Computed values

Task: estimate the DFT-HSE06 result for Cr2FeGaN (P4/mmm) (remark: doubtful: the result may owe much to the strain of another method's geometry).
Answer: density of states within about 0.4 eV of the Fermi energy 0.312 states/eV per atom and degree of spin polarisation around E_F -28.60 %